First-principles data

According to DFT (PBEsol), trigonal CaINSr [No. 164] has a frequency of the lowest Γ-point optical mode (negative values denote imaginary frequencies) of 49.12 1/cm. According to MACE-MPA-0+D3(BJ) (machine-learned potential), ZrW2O8 [P-3m1] has an elastic stiffness constant C11 of 80.04 GPa, an elastic stiffness constant C12 of 57.27 GPa, an elastic stiffness constant C13 of 20.86 GPa, an elastic stiffness constant C33 of 30.60 GPa and an elastic stiffness constant C44 of 1.29 GPa. According to DFT (PBEsol), triclinic Al5AsGaN5 [No. 1] (+2.4% biaxial strain parallel to (001)) has an effective mass of electrons of 0.22 m_0. At the HSE06+D3 level, triclinic C10H6Cl2N2S2 [No. 2] shows an effective mass of electrons of 1.05 m_0. At the M06-SX level, hexagonal gallium selenide (GaSe) [No. 194] shows a calculated band gap Eg of 0.0 eV. In the lab, GaSe (layered) shows a band gap of 2.05 eV (300 K, direct). At the PET-MAD-S 1.6 (machine-learned potential) level, Li5HF4 [C2/m] shows a frequency of the lowest Γ-point optical mode (negative values denote imaginary frequencies) of 208.6 1/cm. According to DFT (r2SCAN), rhombohedral cesium tin fluoride (CsSnF3) [No. 161] has a harmonic average of the effective mass of holes over crystal directions of 1.293 m_0. According to DFT (r2SCAN), orthorhombic F5FrKMn [No. 47] (remark: doubtful) has a harmonic average of the effective mass of holes over crystal directions of 2.650 m_0. At the rev-vdW-DF2 level, Mo2VSe4Te2 [P3m1] shows a volume of 23 A^3/atom. According to DFT (r2SCAN), rhombohedral CaO8Se2Tl2 [No. 166] (lattice fixed to that of SrTl2Se2O8) has a harmonic average of the effective mass of holes over crystal directions of 1.917 m_0. At the DFT (PBEsol) level, monoclinic AsCo4P3Te4 [No. 8] shows a volume of 17 A^3/atom. At the DFT (PBEsol) level, monoclinic Ge2HfN8Si3 [No. 9] (remark: doubtful) shows a harmonic average of the effective mass of holes over crystal directions of 1.736 m_0.